Simulation summary

DFT (r2SCAN) run on Gd7TaV7O29(BO3) (space group Cm), (20-1) facet (remark: may be polar) finished: surface formation energy = 0.66 J m⁻²
DFT (r2SCAN) run on LaCo3Pt2 (10-10) surface (space group P6/mmm) finished: surface formation energy = 1.51 J m⁻²
DFT (r2SCAN) run on GaZr6N4 (space group Cmcm), (130) surface finished: surface formation energy = 1.59 J m⁻²
DFT (r2SCAN) run on NdCuO3 (10-17) surface (space group R-3c) (remark: may be polar) finished: surface formation energy = 1.47 J m⁻²
DFT (r2SCAN) run on Na6Zr14N21 (space group P-3), (0001) surface finished: surface formation energy = 0.85 J m⁻²
DFT (r2SCAN) run on Pt7Ge (301) surface (space group I-42m) finished: surface formation energy = 1.57 J m⁻²
DFT (r2SCAN) run on Sc2GeSe (100) surface (space group I41/amd) finished: surface formation energy = 0.73 J m⁻²
r²SCAN+rVV10 run on beryllium polyphosphate (BeP2O6) (space group C2/m), (110) facet finished: surface formation energy = 0.38 J m⁻²
DFT (r2SCAN) run on ScGe6Te2 (0001) surface (space group R-3m) finished: surface formation energy = 0.05 J m⁻²
DFT (r2SCAN) run on LiAlW2N4 (010) surface (space group Pnnm) finished: surface formation energy = 2.87 J m⁻²
r²SCAN+rVV10 run on disodium peroxide (Na2O2) (space group P-62m), (11-20) facet finished: surface formation energy = 0.72 J m⁻²
DFT (r2SCAN) run on zinc-blende boron monophosphide (111) surface (space group F-43m) (remark: may be polar) finished: surface formation energy = 2.73 J m⁻²
DFT (r2SCAN) run on Ti5NbN4 (120) surface (space group Pmmm) finished: surface formation energy = 2.18 J m⁻²
DFT (r2SCAN) run on Ta2Ru4SnGe (112) surface (space group P4/mmm) finished: surface formation energy = 1.67 J m⁻²
DFT (r2SCAN) run on MnCoSi2 (021) surface (space group P21) finished: surface formation energy = 1.87 J m⁻²
DFT (r2SCAN) run on Fe3Pd8 (31-2) surface (space group C2/m) finished: surface formation energy = 1.59 J m⁻²